{"formula": "GaS/Ga₂Te₃ heterobilayer with polar α-In₂Se₃-type Ga₂Te₃", "case": "cells: 2×2 on √3×√3, twist: 30°, polar layer: strained to match, dipole toward GaS, fourfold side at the interface", "xc": "HSE06 on r²SCAN+rVV10 geometries", "remark": "not checked against measurements", "valence band maximum relative to the vacuum above (at 0.47 of the way from Γ to K in the supercell's folded zone) [eV]": -4.733, "fraction of the VBM state localized on layer 1 from the bottom [%]": 100, "fraction of the VBM state localized on layer 2 from the bottom [%]": 0.00, "E_CBM relative to the upper vacuum level, at M in the supercell's folded zone [eV]": -3.938, "contribution of layer 1 from the bottom to the conduction band minimum [%]": 100, "contribution of layer 2 from the bottom to the conduction band minimum [%]": 0.00}
{"formula": "HfF₄(100) slab", "case": "ligand transfer F* + SiCl3(CH3) → Cl* + SiFCl2(CH3), which hands Cl to a top Hf atom (originally bonded to 6 F), lateral cell area of 1.52 nm²", "xc": "ωB97M-V//r²SCAN+rVV10", "remark": "not checked against measurements", "energy of the most strongly bound state found relative to the separated reactants [eV]": -1.26, "energy of the separated products relative to the most strongly bound state found [eV]": 0.98}
{"formula": "bare, unpassivated (1̄11) surface of the monoclinic polymorph of HfO₂", "case": "surface Hf atom (bonded to 6 O, and to Cl of the adsorbate; 0.8 Å below the adsorbate-free surface's top heavy atom; one of 4 alike) beside reacted NbCl5 (split into Cl4Nb (on Hf and O) and Cl (on Hf)), surface coverage 0.76 nm⁻²", "xc": "r²SCAN ΔSCF on r²SCAN+rVV10 geometries", "remark": "its lab check passed, but had no case like this; other products may be lower; less sure for a transition metal in a compound", "XPS chemical shift of Hf 4f7/2 from the substrate component [eV]": 0.04, "Hf 4f7/2 initial-state shift vs. the substrate line [eV]": 0.02, "final-state contribution to the Hf 4f7/2 core-level shift relative to the substrate peak [eV]": 0.02}
{"formula": "cubic In₂O₃", "case": "Sc dopant on an In site (ScIn), In(C2) site, q = +2, without phonon-carrier scattering, n_def = 1e20 cm⁻³", "xc": "PBEsol (partly with r²SCAN force constants) + T-matrix and Boltzmann transport", "remark": "the same calculation in r2SCAN missed its lab check on dopants that give free carriers; the defect's scattering is probably a little low", "mean inverse phonon lifetime at 0.5 THz from defect-induced force-constant changes alone [ns⁻¹]": 0.048, "mean inverse phonon lifetime at 1 THz from defect-induced force-constant changes alone [ns⁻¹]": 0.70, "mean inverse phonon lifetime at 1.5 THz from defect-induced force-constant changes alone [ns⁻¹]": 3.4, "mean inverse phonon lifetime at 2 THz from defect-induced force-constant changes alone [ns⁻¹]": 13, "mean inverse phonon lifetime at 3 THz from defect-induced force-constant changes alone [ns⁻¹]": 73, "mean inverse phonon lifetime at 4 THz from defect-induced force-constant changes alone [ns⁻¹]": 73}
{"formula": "antiparallel MgCl₂/ZrS₂ heterobilayer (MgCl₂ on top) at the midpoint between the AbC AcB and AbC BaC stackings", "case": "sites labeled bottom to top, uppercase for anions and lowercase for cations, strained to the same lattice parameter", "xc": "rev-vdW-DF2", "remark": "not checked against measurements", "E_tot − E_tot(AbC AcB stacking) [meV per unit cell]": 14.66, "vertical separation between the closest atomic planes of neighboring layers [Å]": 3.164, "Δφ (electrostatic potential in vacuum, above minus below) [mV]": 97.6}
{"formula": "GaN", "sg": "P63mc", "case": "interstitial Na at the threading mixed (a+c) dislocation, Burgers vector 1/3⟨11-23⟩, line along [0001], glide plane (1-100), lowest core structure found, one defect per 10.4 Å of line", "xc": "dielectric-dependent r²SCAN hybrid on r²SCAN geometries", "remark": "the same calculation in r2SCAN missed its lab check in Si; the core shifts or is rebuilt, so it depends on the defects' spacing; may not be converged with the cell's size", "defect–dislocation binding energy for q = +1, positive for attraction [eV]": 3.29}
{"formula": "aq. Cl₂ oxidation of Ga(OH)₂(H₂O)-AsH₂ (Ga-As bond, GaAs cluster model)", "case": "3 extra explicit H2O, [etchant] = 1 M, multistep oxidation pathway", "xc": "r²SCAN-D4/SMD//B3LYP-D4", "remark": "this method missed its lab check; includes the metal's uptake of water; the metal may hold too few waters", "Gibbs free energy of the reactant complex relative to the separated reactants at 25 °C [kJ/mol]": -6.8, "Gibbs energy of the intermediate relative to the separated reactants (with the bond whole and no new group other than water on the metal after the oxidant has split, 25 °C) [kJ/mol]": -196.7, "free energy of the second transition state with respect to the isolated reactants, Ga–Cl bond making and Ga–As bond breaking, 25 °C [kJ/mol]": -186.3, "ΔG(separated reactants → product complex) at 25 °C [kJ/mol]": -288.3}
{"formula": "Co(CO)₃(NO) on the Al/Co-terminated (110) surface of CoAl at an initial CH₃CH(CH₂)CH₃ coverage of 2.2 nm⁻²", "case": "simulation cell of 0.91 nm² in the surface plane", "xc": "rev-vdW-DF2", "remark": "an adsorbed state may be short-lived; it may split as it lands", "q_ads (Bader) [e]": -1.84, "change in surface work function after adsorption [eV]": 0.59, "highest-frequency harmonic mode of the adsorbate [cm-1]": 1991}
{"formula": "Zn₄SeS₃", "sg": "P4̄3m", "case": "N dopant on a S site (NS), ordered alloy", "xc": "DD-RSH-CAM", "remark": "not converged with the cell's size; a charge may not be stable; this method missed its lab check", "E(0/+1) - E_VBM [eV]": 0.26, "E_CBM - E(0/+1) [eV]": 3.45}
{"formula": "Ta₄N₅", "sg": "I4/m", "case": "solute Li atoms, chemical-potential range limited by precipitation of the pure elements or by vacancies forming spontaneously, without other compounds as competing phases", "xc": "optB86b-vdW on r²SCAN geometries", "remark": "not checked against measurements; this route is in doubt", "equilibrium Ea for interstitial diffusion from the ground-state site, Ta-rich [eV]": 5.53, "equilibrium Ea for interstitial diffusion from the ground-state site, N-rich [eV]": 6.36}
{"formula": "AbC CbA-stacked SnSSe/SnSe₂ heterobilayer with SnSSe on top, ordered Se-Sn-S from the bottom", "case": "sites labeled bottom to top, uppercase for anions and lowercase for cations, strained to the same lattice parameter", "xc": "LDA", "remark": "not checked against measurements", "E_tot − E_tot(AbC AcB stacking) [meV per unit cell]": 109.13, "vertical separation between the closest atomic planes of neighboring layers [Å]": 3.743, "Δφ (electrostatic potential in vacuum, above minus below) [mV]": -280.9}
{"formula": "amorphous In-Ga-Zn-O (In:Ga:Zn = 1:4:1)", "case": "O atom (bonded to 3 Ga; 3.48 Å from the defect) at an O vacancy holding two H (charge 0; as two H on metals; the missing O was bonded to 2 Ga and 1 Zn; nearest metals Ga at 1.8 Å, Ga at 2.4 Å, Zn at 2.6 Å, Ga at 3.0 Å and Ga at 3.6 Å)", "xc": "r2SCAN", "remark": "such values missed their lab check; a learned potential made the glass; includes a lasting rearrangement of the glass", "¹⁷O quadrupole coupling C_Q (eQV_zz/h) [MHz]": 5.31, "electric-field-gradient (EFG) asymmetry η": 0.29}
{"formula": "amorphous In-Ga oxide (In:Ga = 1:2)", "case": "O atom (neighbours Ga at 1.79 Å (which has 4 O), Ga at 1.87 Å (4 O), Ga at 2.08 Å (5 O)), defect-free, quenched sample 4", "xc": "HSE06 ΔSCF on r²SCAN geometries", "remark": "not checked against measurements; a learned potential made the glass", "O 1s core-level binding energy shift relative to the O average in the defect-free film [eV]": -0.39}
{"formula": "amorphous Ga-Zn oxide (Ga:Zn = 5:1)", "case": "Ga atom (with a share of the trapped electrons; neighbours O at 1.88, 1.91 and 1.94 Å; nearest metal Ga at 2.76 Å; 1.49 Å from the defect) at an O vacancy with one H 2.4 Å away (charge -1; as H on metal; the missing O was bonded to 3 Ga; the metals nearest to the vacant site are Ga at 1.5 Å, Ga at 1.7 Å, Ga at 2.1 Å, Ga at 3.1 Å and Zn at 3.4 Å)", "xc": "HSE06 ΔSCF on r²SCAN geometries", "remark": "not checked against measurements; a learned potential made the glass; metals trap two of the electrons; without the cell's charged background, about 0.2 eV higher per unit of positive charge", "Ga 2p core-level binding energy shift relative to the Ga average in the defect-free film [eV]": -0.98}
{"formula": "single Ir adatom on 0.25 ML C/Ir(111)", "xc": "transition-state theory on PBEsol with r²SCAN+rVV10's prefactor", "remark": "not checked against measurements; the added element's arrangement is assumed", "hop frequency per pathway in the easiest direction at 25 °C [s⁻¹]": 1.6e-19, "hop frequency per pathway in the easiest direction at 100 °C [s⁻¹]": 3.4e-13, "hop frequency per pathway in the easiest direction at 250 °C [s⁻¹]": 5.6e-06, "hop frequency per pathway in the easiest direction at 400 °C [s⁻¹]": 0.056}
{"formula": "an O vacancy near the interface of HfSiO4 on Si(001)", "case": "0.9 Å into the amorphous HfSiO4 from interface 1, the upper (001) face of Si against HfSiO4, total charge +1, reaction: among the atoms of Si-H-Si, a step that breaks Si-H and forms Si-Si, O-Hf and O-H", "xc": "r2SCAN", "remark": "one path at one site in one model; a more direct path may be much lower; not checked against measurements", "forward reaction barrier [eV]": 1.36, "reverse barrier [eV]": 1.47}
{"formula": "substitutional Pd at the Ta site 4.2 Å below the Si-terminated TaSi₂(101̄2) surface", "xc": "rev-vdW-DF2", "remark": "this method missed its lab check on pure metals", "formation energy of substitutional Pd on the Ta site (referenced to the elemental solids) [eV]": 1.82}
{"formula": "wurtzite GaN co-doped with Mg (16.7% of cation sites) and Ge (16.7% of cation sites)", "case": "zero stress, single Ga₃₂Mg₈Ge₈N₄₈ SQS, lowest-energy unconstrained switching path found, 48 f.u. reversed", "xc": "HSE06 on r²SCAN+rVV10 geometries", "calculated energy band gap (at the transition state) [eV]": 2.52}
{"formula": "a single Mn adatom on Pt(111) under 3% of biaxial tension", "xc": "transition-state theory on PBEsol", "remark": "not checked against measurements; only a scale, as the barrier is under 3 kT", "hop frequency per pathway in the easiest direction at 400 °C [s⁻¹]": 1.7e+11}
{"formula": "Al2Ti", "sg": "Cmmm", "case": "interstitial O next to a vacancy of Al, vacancy on the 2d Al site, with the a axis shorter than b", "xc": "r2SCAN", "remark": "not checked against measurements", "E_f − E_f,min for O sites, Al-rich limit bounded by zero native defect formation energy [eV]": 1.28, "E_f − E_f,min for O sites, Ti-rich limit bounded by zero native defect formation energy [eV]": 0.51, "formation energy above that of the most favorable O site, for chemical potentials at the middle of their allowed range [eV]": 0.90}
{"formula": "Si(100)-(2×1), with one H on each dimer atom", "case": "etch step (*Si)2(*SiH)SiH + H2O2(g) → (*Si)(*SiH)SiH(OH) + *Si(OH) (H2O2 breaking the Si-Si back bond; biaxially strained by -2%), 1.14 nm² cell", "xc": "r²SCAN+rVV10", "ZPE correction to the reaction energy (separated reactants → product) [eV]": 0.07}
{"formula": "silicon at the (213̄1) twin interface in hexagonal close-packed ruthenium", "case": "1.07 at/nm² of solute", "xc": "r2SCAN", "remark": "this method missed its lab check", "most negative segregation energy among the sites, from the most stable site in bulk Ru (negative = attractive) [eV]": -1.13}
{"formula": "(001)-oriented ferroelectric KNbO₃ film (P4mm) sandwiched between short-circuited cobalt-terminated CoAl(001) electrodes", "case": "16 cation planes thick, ending in NbO2 below and KO above, CsCl-type CoAl strained to fit the film, abrupt single-domain model, polarized toward the top interface, reached by spontaneous reversal from the opposite polarity, planes counted from the interface that the polarization points away from", "xc": "r²SCAN+rVV10", "remark": "not checked against measurements", "Bader charge averaged over the cations in cation plane 13 [e]": 2.86, "Bader charge averaged over the cations in cation plane 14 [e]": 0.83, "Bader charge averaged over the cations in cation plane 15 [e]": 2.80, "Bader charge averaged over the cations in cation plane 16 [e]": 0.77}
{"formula": "plasma-free, thermal ALD of MnP-type RhSi on its own Si-terminated (011) face (indexed with b < a < c), dosing [RhCl(CO)₂]2 before SiH₃N(CH₃)₂", "case": "doses: 10 Pa for 2 s then 100 Pa for 10 s, with 5 s purges", "xc": "a mean-field microkinetic model on RPBE//rev-vdW-DF2 (worse than guessing on published processes)", "remark": "this model missed its lab check; growth from the precursor alone may be false; the model has no sink for the precursor's carbon, so any that stays limits growth; some by-products' volatility is assumed; saturation is unsure, as dense layers rebuild the surface; a dose's limit may be the assumed depth at some temperatures; near this end, the deposit may be partly another silicide or the metal", "onset temperature of the ALD window in a scan from 50 to 400 °C [°C]": 100}